First-principles data

1. InO (I4/mmm): r2SCAN+rVV10 largest acousto-optic figure of merit for longitudinal sound 83.18 10⁻¹⁵ s³/kg, largest Brillouin figure n⁷p²/ρv 3276 10⁻⁹ m² s/kg, change of the mean refractive index with pressure -13.78 10⁻³ per GPa, largest stress-optic coefficient 24.4 per TPa
2. zircon-type HoVO₄: r2SCAN+rVV10 largest acousto-optic figure of merit for longitudinal sound 2.44 10⁻¹⁵ s³/kg, largest Brillouin figure n⁷p²/ρv 149 10⁻⁹ m² s/kg, change of the mean refractive index with pressure 2.63 10⁻³ per GPa, largest stress-optic coefficient 14.49 per TPa